Computed values

CsLiCeCl5 (C2/c) / r²SCAN+U / formation energy -2.42 eV/atom
Ti2Si (P-62m) / r2SCAN meta-GGA / formation energy -0.71 eV/atom
Ti4Au3Al2 (C2/m) / r2SCAN meta-GGA / formation energy -0.43 eV/atom
Ca2Ga (P-62m) / r2SCAN meta-GGA / formation energy -0.36 eV/atom